Calculated properties

compound, space group, case, method, bulk modulus B [GPa], observed
Ba₂AlNbO₆ (barium aluminum niobium oxide), Fm-3m, -, hybrid DFT (HSE06), 176, -
ordered MoReS₃.₅Te₀.₅, Pm, -, rVV10, 49, -
ordered Sn₁.₅Ge₂.₅Pb₃, Cm, -, PET-MAD-S 1.6 (machine-learned potential), 44, -
intermetallic TiPdNiGa, F-43m, -, DFT-PBEsol, 180, -
La₂In₂Ge₂O, I4/mmm, -, DFT-PBEsol, 68, -
CaCoF₅ (calcium cobalt fluoride), Immm, -, SevenNet-0 (machine-learned potential), 48, -
Cr₄Mg₂CAs, P-3m1, -, DFT-PBEsol, 133, -
ordered Nb₀.₅Ta₀.₅S₁.₇₅Te₀.₂₅, Pm, in the unit cell of Nb₂Re₂S₇Te, r2SCAN+D3(BJ), 64, -
cubic CdS, F-43m, -, DFT (r2SCAN), 60, "CdS (wurtzite, P63mc): bulk modulus 62.7 GPa"
intermetallic LiTiCoSn, F-43m, -, DFT-PBEsol, 134, -
ZrVSb (zirconium vanadium antimonide), I4/mmm, -, PET-MAD-S 1.6 (machine-learned potential), 113, -
ordered TaSnS₃.₅Se₀.₅, P3m1, -, rVV10, 41, -